Simulation summary

compound, symmetry, theory, result
RbKH2, R3m, DFT (PBEsol), volume 23.7 Å³ per atom
Bi₃AsSe₆, "R3m, #160", HISS, computed band gap 0.68 eV